cubic Cs₂LiFeCl₆ [Fm3̄m], (110) facet, 14.1 Å film; HSE06 (remark: not the ground state); ionization potential: 7.67 eV
chalcopyrite CuBSe₂, (110) facet, 7.4 Å film; WC; ionization potential: 5.16 eV
trirutile Ta₂VO₆, (100) facet, 7.1 Å film; r²SCAN (remark: not the ground state); ionization potential: 4.68 eV
BiSF, substitutional O impurity at the S site (OS) in a sheet, 25% O; HSEsol (remark: doubtful); ionization potential: 7.56 eV
tetragonal ordered SnS₀.₂Se₀.₈ [I4/mmm], (100) facet, 4.2 Å film; GGA-PBEsol; ionization potential: 4.84 eV
rhombohedral AgBr₃ [R3̄m], (112̄0) facet, 12.5 Å film; GGA-PBEsol; ionization potential: 6.00 eV
hexagonal LiAuC₂ [P6̄m2], (112̄0) facet, 13.1 Å film; HSE06; ionization potential: 6.71 eV
trigonal CdZn₂Se₃ [P3m1], (112̄0) facet, 4.1 Å film; GGA-PBEsol; ionization potential: 5.79 eV
tetragonal Rb₂TiCl₄Br₂ [I4/mmm], (100) facet, 10.7 Å film; LDA; ionization potential: 6.70 eV
monoclinic MgZn₂Te₃ [Cc], (010) facet, 19.8 Å film; optPBE-vdW; ionization potential: 5.47 eV
In2Ga3As2Sb3 [Imm2], (010) surface, 8.6 Å film; GGA-PBEsol; ionization potential: 4.50 eV
monoclinic Rb₂Cu₂ZrS₄ [C2/m], (010) facet, 7.6 Å film; GGA-PBEsol; ionization potential: 4.11 eV
monoclinic ordered InSe₀.₇₅S₀.₂₅ [Pm], 2D slab, 1 layer; SCAN+rVV10 (remark: doubtful); ionization potential: 6.22 eV
RhNbO₄, film with its surfaces parallel to the (001) planes, about 13 Å thick (on the ordered crystal's own axes), with Se for the outermost O; r²SCAN; ionization potential: 5.53 eV
rhombohedral Cs₂InBiI₆ [R3̄], (101̄0) facet, 5.1 Å film; BEEF-vdW; ionization potential: 5.27 eV
orthorhombic In₂Ga₃PAs₄ [Imm2], (010) facet, 10.2 Å film; HSE06; ionization potential: 5.38 eV
trigonal SrCu₂Se₂ [P3̄m1], (112̄0) facet, 10.3 Å film; r2SCAN+D3(BJ); ionization potential: 3.70 eV
orthorhombic HgZn₂S₃ [Fdd2], (010) facet, 5.9 Å film; GGA-PBEsol; ionization potential: 5.79 eV
monoclinic Ga₃SeS₂ [Cm], 2D slab, 1 layer; rVV10 (remark: doubtful); ionization potential: 6.04 eV
monoclinic ordered Hg₀.₇₅Zn₀.₂₅S [Cm], (010) facet, 10.1 Å film; SCAN+rVV10; ionization potential: 5.88 eV
orthorhombic CuSbS [Pnma], (010) facet, 5.9 Å film; r²SCAN; ionization potential: 5.01 eV
tetragonal InAs [P4₂/mnm], (001) facet, 4.3 Å film; WC; ionization potential: 5.36 eV [observed: InAs (F-43m): ionisation energy = 5.42 eV]
tetragonal Pb₄SnSSe₄ [I4/m], (100) facet, 9.5 Å film; MS-B86bl; ionization potential: 4.45 eV
rhombohedral AcFBrI [R3m], 2D slab, 2 layers; rVV10 (remark: doubtful); ionization potential: 6.64 eV